{"compound": "Ag2MgSiS4", "space_group": "I-42m", "method": "DFT-HSE06", "volume [Å3/atom]": 22}
{"compound": "Nb2Sr3O7", "space_group": "I4/mmm, no. 139", "method": "DFT-HSE06", "calculated density [g cm⁻³]": 5.60, "energy above the convex hull of competing phases [meV atom⁻¹]": 60}